First-principles data

[HSE06 ΔSCF on r2SCAN geometries] amorphous InGaZnO4, O atom (neighbours Ga at 1.86 Å (which has 5 O), Ga at 1.88 Å (5 O), Zn at 1.89 Å (4 O); 2.9 Å from the defect) at an O vacancy holding one H (charge -1; as H on metal; the missing O was bonded to 1 In, 2 Ga and 1 Zn; nearest metals Zn at 1.8 Å, Ga at 2.2 Å, Ga at 2.4 Å, In at 2.5 Å and Ga at 2.9 Å) (remark: not checked against measurements; a learned potential made the glass; it may ionize in a larger cell; metals trap two of the electrons, and in HSE06 such forms are almost never as stable as charge +1; includes a lasting rearrangement of the glass; without the cell's charged background, about 0.2 eV higher per unit of positive charge): O 1s XPS binding energy shift vs. the mean over O atoms in the defect-free film = -0.30 eV
[HSE06 ΔSCF on r2SCAN geometries] monoclinic hafnium dioxide (P2₁/c, no. 14), substitutional F impurity at the O site, charge +1, on the O site with 3 Hf at 2.04 to 2.14 Å, atom: O with 4 Hf at 2.10 to 2.29 Å, 4.2 Å from the defect (remark: such values missed their lab check): oxygen 1s core-electron binding energy minus its value at the same site in the defect-free lattice = 0.46 eV, O 1s core-level shift with respect to the site-averaged pristine bulk value = 0.72 eV
[HSE06 ΔSCF on r2SCAN+rVV10 geometries] (101)-oriented α-cristobalite SiO₂ with a single-silanol surface concentration of 4.9 × 10¹⁴ cm⁻², O atom (in C13H17HfO4; bonded to C and Hf; accepting an H bond from O) of the adsorbed product of the step O-Hf(MeCp)2(OMe)* + O3 → O-Hf(MeCp)(OMe)(MeCpO3)* (earlier: Hf(MeCp)2Me(OMe) binds at O-H and loses Me as CH4), areal coverage of 0.61 per square nanometer (remark: not checked against measurements; the product may have lower forms): core-level O 1s binding-energy shift (relative to O bonded to C and Hf in gaseous Hf(MeCp)2Me(OMe)) = 1.07 eV